DFT results

Experimentally, AlP (cubic, F-43m) has a density of 2.4 g/cm³ (300 K).
Task: estimate the DFT-PBE result for AlP (space group R-3m).
Answer: lattice parameter a 3.885 Å, c 19.76 Å, mass density 2.235 g/cc, nearest-neighbor distance averaged over all atoms 2.323 Å and shortest interatomic contact 2.242 Å

In experiments on CaCu5 (P6/mmm), a = 5.082, c = 4.078 Å (CaCu5 type).
Q: What does DFT-PBEsol give for CaCu5 (space group P6/mmm)?
A: The lattice parameter a is 5.029 Å, the c is 3.986 Å, the mass density is 6.806 g/cc, the nearest-neighbor distance averaged over all atoms is 2.539 Å and the average distance from Cu to its 6 nearest neighbors is 2.475 Å.

Task: estimate the rev-vdW-DF2 result for a Br atom occupying a Se lattice site (site 2 of 3) in ordered ZrS0.5Se1.5 (space group P3m1) (substituted fraction x = 1/12).
Answer: lattice parameter a 3.729 Å, c 12.20 Å, mean distance between the dopant and its 3 nearest neighbours 2.804 Å and relative change in mean atomic volume -0.114 %

Q: What does DFT-PBE give for AgCuHgI4 (space group P222)?
A: The lattice parameter a is 6.272 Å, the b lattice parameter is 6.402 Å and the c is 6.515 Å.

Task: estimate the DFT-r2SCAN result for Mg5O6Zn (space group Cmmm).
Answer: lattice parameter a 4.210 Å, b lattice parameter 12.63 Å, c 4.209 Å, mass density 4.197 g/cc, nearest-neighbor distance averaged over all atoms 2.095 Å and shortest interatomic contact 2.084 Å

Task: estimate the DFT-r2SCAN result for K2O6BrCl (space group R3m).
Answer: lattice parameter a 5.864 Å and c 16.77 Å

Task: estimate the DFT-PBEsol result for ordered CdS0.5Se0.5 (space group P4/mmm).
Answer: lattice parameter a 3.900 Å and c 5.519 Å

Task: estimate the DFT-PBEsol result for Ni2O4Zn (space group I41/a).
Answer: lattice parameter a 5.797 Å, c 8.067 Å, mass density 6.046 g/cc, nearest-neighbor distance averaged over all atoms 1.909 Å and average distance from Zn to its 4 nearest neighbors 1.956 Å

Q: What does DFT-r2SCAN give for a Si atom occupying a Ge lattice site in Ge2Rh2Y (space group I4/mmm) (25% Si doping)?
A: The lattice parameter a is 4.092 Å, the c is 10.21 Å, the mean distance between the dopant and its 5 nearest neighbours is 2.386 Å and the relative change in mean atomic volume is -1.708 %.

Measurements on CdO (Fm-3m) find a = 4.7 Å and a density of 8150 kg/m³ (cubic, 298 K).
Task: estimate the DFT-PBEsol result for CdO (space group Fm-3m).
Answer: lattice parameter a 4.703 Å, mass density 8.201 g/cc, nearest-neighbor distance averaged over all atoms 2.351 Å and shortest interatomic contact 2.351 Å

Q: What does PBE+D3(BJ) give for CuS4Ta2 (space group P3m1)?
A: The lattice parameter a is 3.328 Å and the c is 12.53 Å.

Task: estimate the DFT-PBEsol result for a Hf atom occupying an Al lattice site in AlBa2O6Ta (space group Fm-3m) (substituted fraction x = 1/4).
Answer: lattice parameter a 8.023 Å, mean distance between the dopant and its 6 nearest neighbours 2.043 Å and relative change in mean atomic volume 3.233 %

Task: estimate the DFT-PBEsol result for ordered ZnS0.5Se0.5 (space group R3m).
Answer: lattice parameter a 3.883 Å and c 19.04 Å

Q: What does DFT-PBEsol give for a Ga atom occupying a C lattice site (site 2 of 2) in C3GeO8 (space group C2) (substituted fraction x = 1/6)?
A: The lattice parameter a is 6.319 Å, the b lattice parameter is 6.349 Å, the c is 6.140 Å, the mean distance between the dopant and its 4 nearest neighbours is 1.821 Å and the relative change in mean atomic volume is 15.61 %.

Task: estimate the DFT-r2SCAN result for ordered Cd0.25Hg0.75Te (space group Pmm2).
Answer: lattice parameter a 4.658 Å, b lattice parameter 18.69 Å and c 6.530 Å

Q: What does rVV10 give for W2Ta2S3Se5 (space group P3m1)?
A: The lattice parameter a is 3.370 Å, the c is 25.68 Å, the mass density is 8.023 g/cc, the nearest-neighbor distance averaged over all atoms is 2.548 Å and the average distance from Se to its 3 nearest neighbors is 2.598 Å.